La2Zn2CdGa2 (C2/m) was studied in r2SCAN+SOC, where its D(E) averaged from about 0.4 eV below to about 0.4 eV above EF equals 0.533 states/eV per atom.